Relaxed structures from a DFT study of the aqueous cleavage of the In-O bond of In(OH)F(H2O)-OIn(OH)2(H2O) (a cluster model of In2O3) by H2O2 (keeping its O-O bond); 3 further explicit waters

They can include metastable forms and fragments. Learned potentials proposed many of the starting structures.

An intermediate (1 F, 15 H, 2 In and 11 O atoms, singlet), relaxed in B3LYP-D4 in a continuum of water:
29
pbc="F F F"
O 3.32 0.3 2.494
In 1.45 0.227 1.667
O 1.207 2.451 1.297
O -0.378 0.093 2.661
O 1.098 0.112 -0.427
In -0.888 0.635 -1.185
O -2.014 0.022 0.677
O -0.726 2.565 -0.368
F -2.726 0.845 -2.209
O -2.3 -1.752 -2.388
O -0.959 -1.404 -1.917
O 1.479 -2.047 1.68
O -0.528 -2.916 0.209
O 0.118 1.343 -3.153
H 3.633 1.218 2.484
H 0.973 2.945 2.099
H 1.368 -0.759 -0.759
H -0.543 0.901 3.172
H -2.318 -0.897 0.6
H -0.57 3.221 -1.064
H 0.422 2.574 0.633
H -2.719 -0.863 -2.48
H -0.426 -3.828 -0.1
H -1.408 0.046 1.505
H 0.741 -2.412 1.095
H 2.306 -2.414 1.331
H -0.694 -2.365 -0.617
H 1.079 1.452 -3.06
H 0.003 0.707 -3.879

An intermediate (1 F, 15 H, 2 In and 11 O atoms, singlet), relaxed in B3LYP-D4 in a continuum of water:
29
pbc="F F F"
O -0.356 0.389 -2.318
In -1.939 -0.191 -1.086
O -2.414 1.952 -0.464
O -3.865 -0.621 -1.639
O -1.173 -0.458 0.874
In 0.942 -0.937 1.165
O 3.216 -1.399 1.405
O 0.601 -2.75 0.157
F 0.73 -1.588 3.122
O 2.417 1.077 -0.839
O 1.723 -0.183 -0.983
O -1.3 -2.314 -1.476
O -0.586 2.827 1.214
O 1.395 1.102 1.536
H -0.38 1.347 -2.463
H -1.695 2.324 0.138
H -2.006 -2.957 -1.306
H -4.432 0.14 -1.443
H 3.409 -2.347 1.505
H 1.406 -3.054 -0.289
H -2.491 2.565 -1.213
H 2.147 1.312 0.104
H 0.89 0.069 -1.554
H 3.728 -1.114 0.63
H -0.52 -2.554 -0.836
H -1.416 0.29 1.441
H 0.177 2.19 1.354
H 1.971 1.215 2.306
H -0.179 3.668 0.959

The products' complex (1 F, 15 H, 2 In and 11 O atoms, singlet), relaxed in B3LYP-D4 in a continuum of water:
29
pbc="F F F"
O -0.482 -1.781 0.352
In 0.056 -1.606 -1.668
O 2.073 -0.797 -1.089
O 0.728 -3.179 -2.8
O -0.379 0.302 -2.368
In 0.254 1.98 1.295
O -1.231 3.417 1.542
O -1.483 0.544 0.939
F 1.851 3.254 1.735
O 1.649 0.32 1.149
O 1.3 -0.782 2.03
O 0.551 2.195 -0.921
O 0.057 1.108 3.444
O -2.077 -2.305 -2.316
H -1.036 -2.556 0.532
H 2.737 -1.492 -0.957
H -1.328 0.399 -2.54
H 1.697 -3.193 -2.79
H -0.814 4.28 1.684
H -1.17 -0.391 0.709
H -2.025 0.836 0.19
H 1.958 -0.323 -0.179
H 0.627 -1.283 1.479
H 0.145 1.444 -1.499
H 0.195 3.029 -1.264
H 0.618 1.569 4.089
H 0.502 0.241 3.267
H -2.785 -1.959 -1.746
H -2.187 -3.27 -2.302

The reactants' complex (1 F, 15 H, 2 In and 11 O atoms, singlet), relaxed in B3LYP-D4 in a continuum of water:
29
pbc="F F F"
O -3.001 -0.64 -2.524
In -1.373 -0.126 -1.395
O 0.149 -1.742 3.214
O 0.316 0.958 -1.991
O -0.968 -0.548 0.635
In 1.125 -0.838 1.291
O 2.236 -0.02 -0.543
O 0.952 -2.671 0.237
F 2.95 -1.281 2.199
O 0.717 3.105 -0.466
O -0.198 2.842 0.62
O -0.39 -2.096 -1.834
O -2.325 1.803 -0.582
O 0.955 1.112 2.095
H -3.673 0.056 -2.457
H 0.51 -2.613 3.451
H -2.614 2.413 -1.28
H 0.423 1.01 -2.953
H 2.804 0.727 -0.295
H 1.83 -3.015 0.012
H -0.806 -1.888 3.099
H 0.549 2.342 -1.095
H 0.299 2.146 1.208
H 1.554 0.362 -1.187
H -1.029 -2.806 -2.003
H 0.179 -2.393 -1.009
H -1.395 0.105 1.209
H 1.806 1.426 2.435
H -1.584 2.269 -0.091
